Task: estimate the HSE06 result for FrLiHgS2 (I-4m2).
Answer: calculated bandgap 2.1 eV

Q: What does PBEsol give for monoclinic ordered In₀.₅Al₀.₅Se (Cc) (remark: doubtful: it relaxed to a cell whose proportions differ from the given one's by over 8%)?
A: The low-frequency dielectric constant is 25.

Q: What does HSE06 give for tetragonal Mg₂YSi₂ (P4/mmm) (under biaxial strain of -0.8% in the (001) plane)?
A: The lowest optical-branch frequency at the BZ center (negative for an imaginary mode) is 152.3 cm⁻¹.

Q: What does PBEsol give for tetragonal Rb₂NaAuO (P4/mmm)?
A: The E_form is -0.7 eV atom⁻¹.